Simulation summary

Ba₂CuN₂ (I4/mmm) by GGA-PBEsol -> ρab (phonon-limited, 300 K) 28.96 μΩ-cm, phonon-limited resistivity along the c axis at room temperature 3962 μΩ-cm, electron-phonon coupling parameter 0.315, electron mean free path at room temperature 4.822 nm
LaHTe₂ (P2₁/m) by r²SCAN -> volume per atom 30.8 Å³/atom
CaAlF₆ (Fm-3m), [111] axis strained by +1.5%, remaining dimensions unchanged by r²SCAN (remark: without LO-TO splitting) -> highest-frequency Γ mode without LO–TO splitting 587 1/cm
K₂GeAs₂ (Ibam) by HSE -> theoretical bandgap energy 1.59 eV